Simulation summary

N₂H₄* dissociation to NH₂NH* + H* on C₆H₆/Mo(321) with 1.2 C₆H₆ species/nm², 1.67 nm² cell by harmonic transition-state theory on optB88-vdW//rev-vdW-DF2 (remark: the same calculation in rev-vdW-DF2 missed its lab check on clean surfaces' barriers; any barrier to entering the layer is left out) => base-10 logarithm of the reaction probability per incident gas molecule at 300 °C, if not blocked by the layer 0.0
(CH₃)₃CNH₂* dissociation to CH₃C(CH₂)(CH₃)NH₂* + H* on CO/Ru(0001) with 7.9 CO species/nm², 1.02 nm² cell by harmonic transition-state theory on rev-vdW-DF2 (remark: this method missed its lab check on clean surfaces' barriers; any barrier to entering the layer is left out; may be too fast, as any rise to the separated fragments isn't counted) => base-10 logarithm of the reaction probability per incident gas molecule at 300 °C, if not blocked by the layer 0.0
surface reaction Si₂H₆(ads) → 2 SiH₃(ads) on Si-terminated TaSi₂(101̄2) with 7.9 CH₃O per nm² coadsorbed, 1.53 nm² cell by harmonic transition-state theory on RPBE//rev-vdW-DF2 (remark: the layer has a lower arrangement that the search missed; the surface itself rearranges; counts from the reactant's rearranged layer; the top may be too high, as its layer is in a higher form than the reactant's; the search may have missed a lower arrangement of the layer; may include a further rebuilding of the surface; any barrier to entering the layer is left out) => base-10 logarithm of the reaction probability per incident gas molecule at 300 °C, if not blocked by the layer -34.5
SiH₃CH₃(ads) → CH₃(ads) + SiH₃(ads) on the Si-terminated (111) surface of CoSi₂ at a CH₂CHCH₂ precoverage of 6.3 nm⁻², 1.12 nm² cell by harmonic transition-state theory on optB88-vdW//rev-vdW-DF2 (remark: the same calculation in rev-vdW-DF2 missed its lab check on clean surfaces' barriers; the barrier may be too high, as the path starts above the reactants' lowest state; a structure isn't fully relaxed; the surface itself rearranges; the layer rearranges into a higher form than its reference, and a lower one may exist; the search may have missed a lower arrangement of the layer; the barrier may be too low, as DFT didn't follow the whole path) => base-10 logarithm of the reaction probability per incident gas molecule at 300 °C, if not blocked by the layer -28.5